Simulation summary

| crystal | symmetry | theory | result |
|---|---|---|---|
| tetragonal yttrium nickel copper carbide Y2NiCuC | P4/mmm, #123 | DFT (r2SCAN) | lattice constant a 4.945 Å; lattice constant c 3.610 Å; density 5.871 g/cm³; mean distance to the nearest neighbour 2.323 Å |
| tetragonal Cs2Sr2PBi | P4mm, #99 | DFT (r2SCAN) | lattice constant a 5.561 Å; lattice constant c 8.659 Å; density 4.223 g/cm³; mean distance to the nearest neighbour 3.368 Å; shortest distance from Cs to its first shell of neighbours 3.736 Å; longest distance from Cs to its first shell of neighbours 4.833 Å |